First-principles data

When Sn replacing P (Sn$_{\mathrm{P}}$) in PRbS$_3$ [Immm] (1/8 substitution) is calculated with DFT-r2SCAN, the lattice constant a is 6.992 Å, the lattice constant b is 8.760 Å, the lattice constant c is 9.403 Å, the mean distance from the doped site to its 4 nearest neighbours is 2.399 Å and the change in volume per atom is 1.650 %.